r²SCAN+U gives BeV₂O₄ in No. 88 a maximum local moment m_max of 1.43 Bohr magnetons, a saturation magnetization of 0.00 T and a ferromagnetic stabilization energy relative to the lowest competing magnetic order of -120 meV per magnetic atom.

r²SCAN+U gives Li3Mn2O5 in C2/m an average volume per atom of 9 Å^3/atom.